[DFT (PBE)] Cd2MgZnSeTe3 (space group Pmm2, No. 25), 2/2 superlattice: average nearest-neighbor distance around Mg (CN = 4) = 2.760 Å
[DFT (PBE)] MgCdO2 (space group Cm, No. 8): average nearest-neighbor distance around Mg (CN = 4) = 2.015 Å